{"formula": "schafarzikite-type zinc antimonite", "case": "neutral vacancy on the Sb sublattice, Sb-rich", "xc": "DFT-r2SCAN", "defect formation enthalpy ΔH_f [eV]": 4.86}
{"formula": "zinc-blende gallium phosphide", "sg": "F-43m", "case": "pair made of a vacancy on the Ga sublattice and Zn on the Ga site", "xc": "DFT-HSE06", "remark": "Zn_Ga–v_Ga(-1) can rearrange into a lower defect; the host may rearrange around Zn_Ga–v_Ga(-1); Zn_Ga–v_Ga can rearrange into a lower defect", "total magnetic moment in charge state -1 [μ_B]": 1}
{"formula": "Sr2In2O5", "sg": "C2/m", "case": "Pr on Sr's site, in the growth that favours it most", "xc": "r2SCAN with HSE06 band edges", "defect formation energy of the +1 charge state for E_F at the valence band edge [eV]": -2.32, "defect formation energy of the 0 charge state for E_F at the valence band edge [eV]": 0.69}
{"formula": "SrVI4", "sg": "C2/m", "xc": "r2SCAN+U+rVV10", "distance between the nearest vanadium and iodine atoms [angstrom]": 2.91, "distance between the nearest strontium and iodine atoms [angstrom]": 3.23}
{"formula": "(001)-oriented Pt2Al surface", "sg": "Pnma", "case": "Pt-terminated, with Al beneath", "xc": "DFT-r2SCAN", "E_surf [J/m^2]": 1.79}
{"formula": "ordered Bi2Te1.5S1.5", "sg": "R3m", "case": "vacancy on the Te sublattice, on the 3a site, fractional coordinates 0, 0, 0.19", "xc": "DFT-HSE06", "remark": "further charges may be stable", "transition level ε(2+/+) measured from the VBM [eV]": 0.73, "transition level ε(2+/+) measured down from the CBM [eV]": 0.00, "transition level ε(+/0) measured from the VBM [eV]": 0.73, "transition level ε(+/0) measured down from the CBM [eV]": 0.00}
{"formula": "(100)-oriented Mg2GaVN4 surface", "sg": "Pmn2_1", "case": "terminated by a half layer of Mg2N2, with GaVN2, Mg2N2 and GaVN2 beneath, from the bulk band edges", "xc": "DFT-HSE06", "electron affinity χ [eV]": 1.66}
{"formula": "ordered BeSn0.5Si0.5As2", "sg": "I-4", "case": "Si on the Be site, on the 2a site, fractional coordinates 0, 0, 0", "xc": "DD-RSH-CAM", "remark": "further charges may be stable", "transition level ε(2+/+) measured from the VBM [eV]": 1.22, "transition level ε(2+/+) measured down from the CBM [eV]": 0.12, "transition level ε(+/0) measured from the VBM [eV]": 1.31, "transition level ε(+/0) measured down from the CBM [eV]": 0.03}
{"formula": "Ca3Al2As4", "sg": "C2/c", "case": "(110) surface, ending in As over Al, from the bulk band edges", "xc": "DFT-r2SCAN", "ionization energy [eV]": 3.99}
{"formula": "CaSe2O5", "sg": "Pbca", "case": "self-trapped hole", "xc": "DFT-r2SCAN", "trapping energy E_trap [eV]": 0.55, "energy level above the valence band maximum [eV]": 1.63, "lattice deformation energy [eV]": 1.08, "hopping barrier [eV]": 0.17}
{"formula": "(001)-oriented CeMnGe surface", "sg": "P4/nmm", "case": "Ce-terminated, with Ge beneath", "xc": "DFT-r2SCAN", "m_loc of the uppermost Ce sites [μ_B]": 1.14, "m_loc of the uppermost Mn sites [μ_B]": 3.71}
{"formula": "Mg3MnTe4", "sg": "P-4m2", "case": "neutral vacancy on the Te sublattice, 2g (0, 0.5, 0.13), tellurium-rich growth", "xc": "r2SCAN+rVV10", "defect formation enthalpy ΔH_f [eV]": 3.90}
{"formula": "wurtzite zinc oxide", "case": "diffusion of interstitial Fe, triply positive, unpaired electrons: 5", "xc": "DFT-r2SCAN", "remark": "In r2SCAN a form with the displaced host atom further from the guest, or the host further rearranged, lies up to 0.3 eV below the lowest compact form; this method missed its lab check", "barrier height for (0 0 1) in-plane migration [eV]": 1.08}
{"formula": "(011)-oriented GaIrS surface", "sg": "Pmn2_1", "case": "terminated by a half layer of Ga, with S and Ir beneath, from the bulk band edges", "xc": "DFT-HSE06", "electron affinity χ [eV]": 4.63}
{"formula": "Sn2O3", "sg": "C2/m", "case": "(10-1) surface, ending in O over SnO, from the bulk band edges", "xc": "DFT-HSE06", "ionization energy [eV]": 5.65}
{"formula": "Ag2In2SeS3", "sg": "C2", "case": "self-trapped hole", "xc": "r2SCAN+rVV10", "remark": "no self-trapped carrier was found", "trapping energy E_trap [eV]": 0.00}
{"formula": "(001)-oriented MnIr5Al4 surface", "sg": "P4/mmm", "case": "Mn-terminated, with Ir beneath", "xc": "DFT-r2SCAN", "workfunction [eV]": 2.89}
{"formula": "CuPt-ordered GaAs0.5P0.5", "xc": "DFT-r2SCAN", "energy above the convex hull [meV/atom]": 10, "cohesive energy [eV/atom]": 3.46, "D_calc [g/cc]": 4.74}
{"formula": "cubic dysprosia", "case": "vacancy on the O sublattice", "xc": "DD-RSH-CAM", "remark": "4f levels left out", "transition level ε(2+/+) measured from the VBM [eV]": 4.14, "transition level ε(2+/+) measured down from the CBM [eV]": 2.77, "transition level ε(+/0) measured from the VBM [eV]": 5.25, "transition level ε(+/0) measured down from the CBM [eV]": 1.66, "transition level ε(0/-) measured from the VBM [eV]": 6.38, "transition level ε(0/-) measured down from the CBM [eV]": 0.53}
{"formula": "(10-14)-oriented RbTbS2 surface", "sg": "R-3m", "case": "S-terminated, with RbTb beneath", "xc": "r2SCAN+rVV10", "remark": "4f levels left out", "calculated forbidden gap width at the crystal surface [eV]": 2.58}
{"formula": "(001)-oriented SrSnP surface", "sg": "P4/nmm", "case": "SrP-terminated, with Sn beneath", "xc": "r2SCAN+rVV10", "E_surf [J/m^2]": 0.51}
{"formula": "(0001)-oriented CaMn(CO3)2 surface", "sg": "R-3", "case": "terminated by a half layer of Ca, with CO3 beneath, from the bulk band edges", "xc": "DFT-HSE06", "electron affinity χ [eV]": 0.25}
{"formula": "zinc-blende indium phosphide", "case": "C on the P site", "measured": "InP (F-43m): defect level above the valence band = 41.3 meV (for C, acceptor), defect level above the valence band = 0.041 eV (for C, acceptor)", "xc": "r2SCAN+rVV10 with HSE06 band edges", "transition level ε(0/-) measured from the VBM [eV]": 0.04, "transition level ε(0/-) measured down from the CBM [eV]": 1.37}
{"formula": "tetragonal BTO", "sg": "P4mm", "case": "Mo on the Ba site, at the allowed chemical potentials that minimize its formation energy", "xc": "r2SCAN with HSE06 band edges", "remark": "further charges may be stable; By its imaginary polar vibration the perfect crystal would distort at 0 K, and these numbers are for the undistorted form", "defect formation energy of the +4 charge state for E_F at the valence band edge [eV]": -6.86, "defect formation energy of the +3 charge state for E_F at the valence band edge [eV]": -4.97, "defect formation energy of the +2 charge state for E_F at the valence band edge [eV]": -2.98}